Simulation summary

Within r2SCAN, AlSbO4 (aluminum antimonate) (Pnc2) is found to have a volume of 10.1 Å³ per atom.
La4Cu4S7O (R3m) was studied in MACE-MPA-0 (machine-learned potential), where its volume equals 27.1 Å³ per atom.